{"formula": "rock-salt calcia", "xc": "DFT-r2SCAN", "zone-centre transverse optical phonon frequency [cm-1]": 284, "experiment": "zone-centre TO phonon 295 cm⁻¹"}
{"formula": "calcium fluoride", "sg": "Fm-3m, no. 225", "xc": "r2SCAN+rVV10", "lattice parameter a [Å]": 5.417, "experiment": "a = 5.45 Å"}
{"formula": "cadmium orthostannate", "sg": "Pbam, no. 55", "xc": "HSE06, corrected for spin-orbit coupling", "calculated minimum direct band gap [eV]": 2.11}
{"formula": "Ba6Ge25", "sg": "P4_132, no. 213", "xc": "HSE06+D3", "V/N [Å3/atom]": 23.9}